Computed values

## Ga<sub>5</sub>AlAs<sub>2</sub>Sb<sub>4</sub> in Pm, tin incorporated on the aluminum sublattice, 1 of 4 replaced
r2SCAN meta-GGA results
remark: doubtful
substitution energy: 1.06 eV

## FeAl in Pm-3m, Ru substituting for Fe, 1 in 16
r2SCAN meta-GGA results
remark: doubtful
lattice constant a: 2.923 Å
change in volume per atom: 7.749 %

## Co<sub>3</sub>Al<sub>3</sub>Si<sub>4</sub> in Im-3m, zinc incorporated on the aluminum sublattice, 1 of 12 replaced
GGA-PBEsol results
density of states within about 0.4 eV of the Fermi level: 0.292 states/eV per atom

## ordered Hg<sub>0.375</sub>Zn<sub>0.625</sub>S<sub>0.625</sub>Se<sub>0.375</sub> in P3m1, bromine incorporated on the selenium sublattice (next to 4 Hg), 1 of 9 replaced
r2SCAN meta-GGA results
lattice constant a: 3.977 Å
lattice constant c: 27.09 Å
mean distance from the doped site to its 4 nearest neighbours: 2.971 Å
change in volume per atom: 0.907 %

## Y<sub>8</sub>C<sub>3</sub>NS<sub>4</sub> in R-3m, chlorine incorporated on the sulfur sublattice (site 2 of 2), 1 of 8 replaced
vdW-DF3-opt2 results
remark: doubtful: it includes the strain energy of another functional's geometry
substitution energy: 0.57 eV

## cubic ZrN, platinum incorporated on the zirconium sublattice, 1 of 27 replaced
r2SCAN meta-GGA results
lattice constant a: 4.599 Å
mean distance from the doped site to its 6 nearest neighbours: 2.473 Å
change in volume per atom: 0.844 %

## ScAlCl<sub>6</sub> in R3
rev-vdW-DF2 results
bulk modulus: 19 GPa

## Co<sub>2</sub>Pt<sub>3</sub> in Fmmm
GGA-PBEsol results
remark: doubtful: it relaxed to a cell whose proportions differ from the given one's by over 8%
net moment: 0.97 μB/atom

## In<sub>3</sub>P<sub>2</sub>As in P6<sub>3</sub>mc, (10-10) surface, 7.3 Å thick
GGA-PBEsol results
calculated smallest direct gap: 0.970 eV

## ordered Ta<sub>0.5</sub>Nb<sub>0.5</sub>CoCu in Cm, neutral copper vacancy (next to 1 Co and 5 Cu), 36 atoms per supercell
r2SCAN meta-GGA results
density of states within about 0.4 eV of the Fermi level: 1.103 states/eV per atom

## MoVS<sub>3</sub>Se in Cm, atomically thin sheet, 1 ML
HSE06+D3(BJ) results
remark: doubtful
work function: 6.08 eV

## RhCu2 in P-3m1, Fe substituting for Rh, 1 in 9
r2SCAN meta-GGA results
density of states within about 0.4 eV of the Fermi level: 0.663 states/eV per atom
largest spin moment on one atom: 3.191 μB

## Co<sub>2</sub>AgCu<sub>4</sub> in R3m, gold incorporated on the cobalt sublattice (site 1 of 2), 12.5% Au-doped
GGA-PBEsol results
density of states within about 0.4 eV of the Fermi level: 0.708 states/eV per atom
spin polarisation near the Fermi level: -52.17 %
net spin moment of the cell: 10.99 μB
largest spin moment on one atom: 1.645 μB

## Mg<sub>8</sub>Au<sub>3</sub>Sn<sub>2</sub> in Cmmm
MACE-MPA-0 (machine-learned potential) results
energy of formation: -0.35 eV/atom

## Ti<sub>2</sub>BN in Cmcm, (100) surface, 6.2 Å thick
DFT-LDA results
work function: 3.86 eV

## Sc3Cu2Ga9 in C2/m, Hf substituting for Sc (next to 2 Cu and 10 Ga), 1 in 6
HISS results
density of states within about 0.4 eV of the Fermi level: 0.254 states/eV per atom

## CsHgBiF<sub>6</sub> in P312, neutral native fluorine interstitial, 27 atoms per supercell
GGA-PBEsol results
net spin moment of the cell: 1 μB
largest spin moment on one atom: 0.141 μB

## ordered Ge<sub>0.75</sub>Si<sub>0.25</sub> in I-42d
HSE06 hybrid DFT results
calculated smallest direct gap: 1.218 eV

## Cs2InBiI6 in R3
r2SCAN meta-GGA results
remark: doubtful
mean electron mass: 0.16 m_e

## two-layer pseudowollastonite (CaSiO<sub>3</sub>) in C2/c, iron incorporated on the silicon sublattice (site 1 of 2), 1 of 6 replaced
TM results
net spin moment of the cell: 3.998 μB
largest spin moment on one atom: 2.973 μB

## AuAg3 in Cmcm, (001) surface, 7.1 Å film
EAM (force field) results
surface energy: 0.93 J/m2

## FeRh<sub>4</sub>ZnPb<sub>2</sub> in P4/mmm
vdW-DF-cx results
density of states within about 0.4 eV of the Fermi level: 0.694 states/eV per atom
spin polarisation near the Fermi level: -53.01 %
largest spin moment on one atom: 3.083 μB

## LiMgPdSn in F-43m, (110) surface, 9.1 Å thick
r2SCAN meta-GGA results
work function: 3.61 eV

## Ag3Cu7 in P4/mmm, (101) surface, 8.4 Å film
HSE06 hybrid DFT results
calculated band gap: 0.00 eV

## Ir2SnPb in Amm2
BEEF-vdW results
volume: 21.2 Å³/atom

## CaTi2O4 in Cmcm, Hf substituting for Ca, 1 in 6
r2SCAN meta-GGA results
remark: doubtful: two programs disagree under PBEsol
substitution energy: 2.04 eV

## Au<sub>4</sub>InSn<sub>2</sub> in Pbam
MS-PBEl results
density of states within about 0.4 eV of the Fermi level: 0.343 states/eV per atom

## LaScAgGa, (110) film, about 13 Å thick, with Sn for the outermost Ga
HSE06 hybrid DFT results
density of states within about 0.2 eV of the Fermi level: 0.654 states/eV per atom

## CdHg3Zn4S8 in P3m1, neutral Hg vacancy (site 1 of 3), 48-atom cell, from the pure elements
BEEF-vdW results
remark: doubtful: it includes the strain energy of another functional's geometry
defect formation energy: 1.18 eV

## Ca<sub>3</sub>Cu<sub>6</sub>As<sub>3</sub>SbP<sub>2</sub> in P31m
HSE06 hybrid DFT results
calculated band gap: 0.00 eV

## SrCd<sub>2</sub>As<sub>2</sub> in P-3m1
rSCAN results
calculated widest gap near the Fermi level: 0.621 eV
calculated gap between filled and empty levels: 0.621 eV

## Y5N in R-3m
HSE06 hybrid DFT results
density of states within about 0.4 eV of the Fermi level: 0.890 states/eV per atom